Computed values

Q: What does r²SCAN give for In2Se (diindium selenide) (#164)?
A: The lattice parameter a is 4.175 Å and the c is 5.502 Å.

Task: estimate the r²SCAN result for In2B2PAs3 (#8).
Answer: lattice parameter a 13.73 Å, lattice parameter b 3.754 Å and c 6.757 Å